Calculated properties

When layered hexagonal GaN doped with 41.7 cat% Sc, held flat (zero stress, one Ga28Sc20N48 special quasirandom structure (SQS)) is calculated with DFT-r2SCAN (remark: not checked against measurements), the energy referenced to the wurtzite polymorph is 147.6 meV per formula unit.
We ran ωB97M-V/SMD//B3LYP-D4 on the second intermediate in the aqueous cleavage of the Sn-O bond of Sn(OH)3-OSn(OH)3 (a cluster model of SnO2) by oxalic acid (3 further explicit waters, etchant at 1 mol/L, a path on which the metal first binds the new group; at this point: with the bond whole and a new group other than water on the metal) and found that its Sn(central)–O(leaving) Wiberg index is 0.44, its IAO charge on the central Sn atom is 1.98 e and its charge of the departing O atom in the intrinsic atomic orbital basis is -0.86 e.
We ran transition-state theory on optB88-vdW//r2SCAN+rVV10 (no better than guessing on published processes) on the initial uptake of MoCl5 after the inhibitor 3-hexyne (100 Pa; a layer with a one-molecule gap in each cell wherever it stays) on clean Mo(110) vs. β-Si3N4(0001) bearing 6.0 OH/nm² and 6.0 NH/nm² (at 10 Pa precursor) (remark: r2SCAN+rVV10 missed its lab check on sticking probabilities; first steps on ideal surfaces, not a film's selectivity; the slab has a lower form; this approach missed its lab check on selectivity; uptake on Mo(110) may be too high; uptake on hydroxylated Si3N4 may be too high) and found that its lg of the uptake rate on Mo(110) relative to that on hydroxylated Si3N4, at 400 °C is 4.2 and its lg of the uptake rate on Mo(110) relative to that on hydroxylated Si3N4, at 550 °C is 4.2.
When an O atom (neighbours Ga at 1.82 Å (which has 4 O), Zn at 1.89 Å (4 O), In at 2.10 Å (5 O); 2.66 Å from the defect) at interstitial H (charge -1; as H on metal; nearest metals Zn at 1.8 Å, In at 1.9 Å, Ga at 2.7 Å, In at 3.2 Å and Ga at 3.2 Å) in amorphous mixed oxide of indium, gallium and zinc in the atomic proportions 1:3:2 is calculated with LAK on r2SCAN geometries (remark: such values missed their lab check; a learned potential made the glass; usually not the lowest form at this charge), the NQCC C_Q for ¹⁷O is 4.89 MHz and the electric field gradient asymmetry parameter is 0.59.
When Ga on Al's site in zinc-blende AlP (F-43m) (neutral, 1e20 defects/cm³, 300 K, relaxation-time approximation) is calculated with HSE06 (partly with r2SCAN force constants) + T-matrix and Boltzmann transport (remark: the same calculation in r2SCAN missed its lab check), the upper cutoff frequency for 50% of the cumulative phonon thermal conductivity is 2.6 THz and the phonon mean free path Λ corresponding to a normalized cumulative thermal conductivity of 50% is 140 nm.
When Mn substituting for Si at the Σ11 (113)[1-10] symmetric tilt grain boundary in fluorite CoSi2 (2.13 solute atoms/nm²) is calculated with r2SCAN + Landauer transport (remark: this method missed its lab check on pure metals' clean boundaries; what a magnetic solute adds depends strongly on the functional; may not be converged), the increase in resistance-area product over the clean boundary is -0.52 fΩ m², the ASR (area-specific resistance) is 1.47 fΩ m², the ⟨R⟩, average electron reflection probability is 54.1 % and the Landauer G/A is 0.3686 ×10¹⁵ S/m².
When a C atom (bonded to 3 H and Si; one of 3 alike) of intact adsorbed SiMe3(OMe) on clean (111) surface of copper (adsorbed at an areal density of 1.14/nm²) is calculated with r2SCAN ΔSCF on r2SCAN+rVV10 geometries (remark: not checked against measurements; the hole is probably overscreened in this small cell), the core-level C 1s binding-energy shift (relative to C bonded to 3 H and Si in gaseous SiMe3(OMe), after adding the adsorbate-free surface's work function) is -0.88 eV and the final-state (screening) part of the C 1s shift (relative to C bonded to 3 H and Si in gaseous SiMe3(OMe), after adding the adsorbate-free surface's work function) is -2.03 eV.
We ran harmonic transition-state theory on rev-vdW-DF2 on the reaction Ir(EtCp)(cod)* → Ir(cyclo[C(CHCH3)CHCHCHCH])(cod)* + H* on Ir(111) precovered with 0.6 (EtCp) per nm² (1.61 nm² cell, cod: 1,5-cyclooctadiene) (remark: this method missed its lab check on clean surfaces' barriers; any barrier to entering the layer is left out; may be too fast, as any rise to the separated fragments isn't counted) and found that its log10 of the reactive uptake coefficient at 300 °C, excluding site blocking by the layer is -0.5.
When an O atom (bonded to 2 In and 1 Zn; 3.30 Å from the defect) at an O vacancy holding one H (charge -1; as H on metal; the missing O was bonded to 1 In, 1 Ga and 2 Zn; nearest metals Zn at 1.9 Å, Ga at 1.9 Å, Zn at 2.4 Å, In at 3.2 Å and Ga at 3.4 Å) in amorphous mixed oxide of indium, gallium and zinc in the atomic proportions 3:1:2 is calculated with DFT-r2SCAN (remark: such values missed their lab check; a learned potential made the glass; it may ionize in a larger cell; metals trap two of the electrons, and in HSE06 such forms are almost never as stable as charge +1), the NQCC C_Q for ¹⁷O is 4.78 MHz and the electric field gradient asymmetry parameter is 0.29.
When the aqueous oxidation of the Si-H bond of SiH(SiH3)2-H (a cluster model of silicon) by H2O2 with H3O⁺ (3 extra waters included explicitly, relative to the preassociated etchant at 1 M, single-step oxidation path) is calculated with ωB97M-V/C-PCM//B3LYP-D4 (remark: this method missed its lab check; probably too high, as this functional overestimates saddles with a long O-O bond), the activation free energy at 25 °C (largest rise from the reactants or any earlier minimum) is 140.4 kJ/mol and the log₁₀(k_TST/s⁻¹) per bond (25 °C, [preassociated etchant] = 1 M) is -11.8.
We ran r2SCAN+rVV10 on atomic F adsorbed on hydroxylated wurtzite ZnO(10-10), with 3.0 terminal OH, 3.0 bridging OH and 3.0 H2O per nm² (areal density of adsorbates: 0.75 nm⁻²) (remark: a self-trapped state could be lower; the gap nearly closes, so it's sensitive to the cell and method) and found that its nonlocal vdW term of the adsorption energy is -0.09 eV, its ZPE change on adsorption is 0.05 eV and its harmonic wavenumber of the highest-frequency adsorbate mode is 366 cm-1.
When NO adsorbate on a clean TiO2(101) substrate (anatase phase) (non-dissociative adsorption, θ = 0.86 nm⁻²) is calculated with r2SCAN+rVV10, the slab deformation energy is 0.04 eV, the distortion energy of the adsorbate, E_dist,ads is 0.00 eV, the interaction energy of adsorbate and substrate frozen in their adsorbed geometries is -0.51 eV, the nonlocal vdW term of the adsorption energy is -0.13 eV, the ZPE change on adsorption is 0.04 eV and the harmonic wavenumber of the highest-frequency adsorbate mode is 1975 cm-1.
We ran transition-state theory on r2SCAN+rVV10 on benzoic acid adsorbed on clean TiN(100) (1.16 nm² of surface per supercell) (remark: not checked against measurements) and found that its molecular desorption activation energy from the local Arrhenius slope at 250 °C is 1.85 eV, its log10(ν_des / s⁻¹) for desorption of the intact molecule at 250 °C is 18.6, its 150 °C rate constant for desorption as the intact molecule, as log10(k/s⁻¹) is -3.4, its 250 °C rate constant for desorption as the intact molecule, as log10(k/s⁻¹) is 0.8, its 350 °C rate constant for desorption as the intact molecule, as log10(k/s⁻¹) is 3.7 and its 450 °C rate constant for desorption as the intact molecule, as log10(k/s⁻¹) is 5.7.
When a free-standing (100) film of 6 cation layers cut from polar orthorhombic (Pca21) Hf0.5Zr0.5O2 (polar axis c, Hf and Zr in alternate planes, with 1 × (O replaced by NH) on each face per 26 Å² cell) is calculated with r2SCAN+rVV10 (remark: not checked against measurements; sensitive to the arrangement of H; the k-mesh can miss a band edge), the bulk-based EA of the positively polarized surface is 2.24 eV and the electron affinity of the P− face measured from the bulk EC is 2.45 eV.
When trimethylaluminium adsorbed on a-Al2O3 with a surface OH coverage of 7.2 per nm² (1.11 nm² supercell, gas pressure 10 Pa) is calculated with transition-state theory on optB88-vdW//r2SCAN+rVV10 (remark: not checked against measurements; includes a surface proton's move; one patch of a glass that a learned potential made; the slab has a lower form), the log10(equilibrium coverage) of the molecularly adsorbed species at 250 °C, as a fraction of sites and with reactions neglected is 0.0.
We ran B2GP-PLYP-D3(BJ)//ωB97X-D3(BJ) on cleavage of the SiH2Br–Cl bond in gas-phase SiH2ClBr (remark: not checked against measurements) and found that its bond dissociation energy at 0 K is 4.60 eV.
When Ni on the Ge site in rutile germanium dioxide (lowest-energy structure taken separately for each charge) is calculated with DFT-r2SCAN (remark: not checked against measurements), the relaxation volume in charge state -1 with the Fermi level at the valence band maximum is 2.5 Å3 and the relaxation volume ΔV_rel of the -1 charge state, Fermi energy at the conduction band edge is -5.7 Å3.
When Al on the Hf site in monoclinic hafnium oxide (#14) (growth conditions chosen to minimise the dopant's formation energy, chemical potentials of -6.62 eV (Al) and -9.21 eV (Hf) referenced to the elements) is calculated with r2SCAN with HSE06 band edges (remark: not checked against measurements), the charge-state +1 formation energy (EF at the VB maximum) is 1.81 eV, the charge-state -1 formation energy (EF at the VB maximum) is 3.77 eV and the energy of defect formation with the Fermi level at the gap centre is 0.93 eV.
We ran HSE06 on r2SCAN geometries on a Zn atom (bonded to 4 O; 3.60 Å from the defect) at an O vacancy (charge +2; the missing O was bonded to 1 In and 2 Ga; nearest metals In at 2.0 Å, Ga at 2.6 Å, Ga at 2.7 Å, Zn at 3.1 Å and Zn at 3.3 Å) in amorphous mixed oxide of indium, gallium and zinc in the atomic proportions 2:1:1 (remark: such values missed their lab check; a learned potential made the glass; the sign means little, as η is near 1) and found that its nuclear quadrupole coupling constant C_Q of ⁶⁷Zn is 21.7 MHz.
When Sb on Si's site in Si2N2O (Cmc21) (charge 0, spin 1/2, about C1 symmetry, nucleus: Si with 1 O at 1.60 Å and 3 N at 1.69 to 1.75 Å, 3.07 Å from the atom with the most spin) is calculated with DD-PBE0 on HSE06 geometries, the local spin population from Voronoi analysis is 0.009 electrons.
We ran optB88-vdW//rev-vdW-DF2 on the reaction PtF6(g) + 5/2 SiH4(g) → PtSi(s) + 3/2 SiF4(g) + 5 H2(g) (remark: this method missed its lab check, putting depositions too far uphill) and found that its electronic energy of reaction is -17.66 eV, its Gibbs free energy of reaction at 200 °C and 1 bar partial pressure of each gas is -19.18 eV, its Gibbs free energy of reaction at 300 °C and 1 bar partial pressure of each gas is -19.47 eV and its Gibbs free energy of reaction at 400 °C and 1 bar partial pressure of each gas is -19.77 eV.
We ran DFT-r2SCAN on antipolar orthorhombic (Pbca) HfO2 with Mo on 12.5% of the cation sites and charge-compensating vacancies on 6.25% of the cation sites (zero stress, one Hf26Mo4O64 special quasirandom structure (SQS)) (remark: not checked against measurements) and found that its min(apc, bpc, cpc) is 4.964 Å, its intermediate axis length of the pseudocubic unit cell is 5.057 Å and its maximum pseudocubic lattice parameter is 5.215 Å.
We ran RPBE ΔSCF on r2SCAN+rVV10 geometries on a C atom (in CH3O2S; bonded to 3 H and S) of reacted MeSO3H (split into CH3O2S (on W) and OH (on W)) on bare W(110) (coverage 0.88 per nm²) (remark: not checked against measurements; other products may be lower) and found that its core-level C 1s binding-energy shift (relative to C bonded to 3 H and S in gaseous MeSO3H, after adding the adsorbate-free surface's work function) is -2.15 eV.
When EtOH adsorbed on Si(111), with one H on each top Si atom (non-dissociative adsorption, θ = 0.87 nm⁻²) is calculated with HSE06-D3//r2SCAN+rVV10 (remark: not checked against measurements), the ΔE_ads (negative means binding) is -0.24 eV.
When cleavage of the SnH–O bond in gas-phase Sn(O)H is calculated with PBE0-D3(BJ)//ωB97X-D3(BJ) (remark: not checked against measurements), the bond dissociation energy at 0 K is 3.56 eV.
We ran r2SCAN on r2SCAN+rVV10 geometries on the reaction Mg-O + H2O → Mg-OH + H-O of one molecule with one Mg-O bond in amorphous CaMgSi2O6 (at one 1.97 Å bond picked as typical, with the attacked Mg bonded to 6 O, and the leaving O to 1 Si, 1 Mg and 1 Ca at angles of 101° and 129° to the bond) (remark: the same calculation in r2SCAN+rVV10 missed its lab check on reaction energies; a learned potential made the glass; other bonds change too; the search is unsure in glasses with a metal; the attacked bond doesn't fully break) and found that its E(product) − E(empty glass) − E(free molecule) is 0.40 eV.
We ran HISS on a water molecule taken up intact or as two OH groups by an amorphous oxide of indium, gallium and zinc in the atomic ratio 3:2:1 (at a site beside a void where it rests at charge 0 as two hydroxyls, with O bonded to Ga at 1.98 Å, In at 2.23 Å, In at 2.44 Å, and O bonded to Ga at 1.97 Å, In at 2.18 Å) (remark: a learned potential made the glass; not checked against measurements, and a related check on crystals missed; one site in one model) and found that its total energy of the two-hydroxyl configuration minus that of the molecular configuration is -1.05 eV.
We ran DFT-PBEsol on molybdenum disilicide (#139) (C11b structure, [001] tension at a constant hydrostatic pressure of 4 GPa, other stress components relaxed, stress and strain relative to the hydrostatic state) (remark: past the first instability in r2SCAN) and found that its true tensile stress at 12.5% strain is 36.2 GPa, its true tensile stress at 15% strain is 38.4 GPa, its true tensile stress at 17.5% strain is 39.4 GPa, its true tensile stress at 20% strain is 39.6 GPa, its true tensile stress at 22.5% strain is 39.1 GPa and its true tensile stress at 25% strain is 38.1 GPa.
When an isolated Mo adatom on Ta(110) with 25% Al in the top layer is calculated with r2SCAN+rVV10 (remark: this method missed its lab check on metal adatoms; the added element's arrangement is assumed), the ΔE_ads from the free atom (negative = exothermic) is -4.833 eV.
We ran HISS on interstitial H in amorphous InGaZnO4 (cooled at 3 K/ps) (168-atom sample no. 2) (remark: a learned potential made the glass; the activation energy is too high, to judge by measurements; the highest saddle's energy is only estimated) and found that its percolation threshold energy for long-range hopping above the most stable site, charge state +1 is 1.48 eV.
When tetragonal (P42/nmc) HfO2 with Dy on 18.8% of the cation sites and compensating vacancies on 4.69% of the O sites (stress-free, one quasi-random Hf26Dy6O61 cell) is calculated with HSE06 on r2SCAN+rVV10 geometries (remark: not checked against measurements; the polar phase is strongly distorted; the tetragonal cell is distorted, and is tetragonal only on average; nearer to cubic than to tetragonal; 4f levels left out), the energy of the highest filled state with respect to the polar Pca2_1 phase's, with the anions as the alignment reference is 0.07 eV and the conduction band minimum relative to that of the polar Pca21 phase (aligned at the anions) is 0.39 eV.
We ran transition-state theory on rev-vdW-DF2//r2SCAN+rVV10 (no better than guessing on published processes) on the initial uptake of MoOF4 with no inhibitor on bare Cu(111) versus amorphous SiO2 with 4.1 OH per nm² (precursor at 10 Pa) (remark: this method missed its lab check on sticking probabilities; first steps on ideal surfaces, not a film's selectivity; one patch of a glass that a learned potential made; the limits are for a further step that takes 1 s or no time; the slab has a lower form; this approach missed its lab check on selectivity; uptake on Cu(111) may be too low) and found that its lower bound on log10(r_uptake on Cu(111) / r_uptake on SiO2) at 250 °C is -16.8, its lower bound on log10(r_uptake on Cu(111) / r_uptake on SiO2) at 400 °C is -15.6, its lower bound on log10(r_uptake on Cu(111) / r_uptake on SiO2) at 550 °C is -14.8, its upper limit of log10 of the uptake rate on Cu(111) over that on SiO2 at 250 °C is -5.8, its upper limit of log10 of the uptake rate on Cu(111) over that on SiO2 at 400 °C is -4.3 and its upper limit of log10 of the uptake rate on Cu(111) over that on SiO2 at 550 °C is -3.3.